DFT results

PdPb2Sn2 (P2/c, monoclinic)
functional: PET-MAD-S 1.6 (machine-learned potential)
lowest optical phonon at the zone centre (negative if imaginary): 28.76 cm⁻¹

Au (Fm-3m), Pd substituting for Au, 1 in 27
functional: PBE
remark: doubtful
density of states within about 0.4 eV of the Fermi level: 0.371 states/eV per atom

MnFe2Co4Ni5 (Pmmm)
functional: PBEsol
formation energy: -0.03 eV/atom

ordered W0.5Mo0.5O3 (Pmn2_1, orthorhombic), isolated sheet, 1 layer
functional: PBE
remark: doubtful
electron affinity: 7.00 eV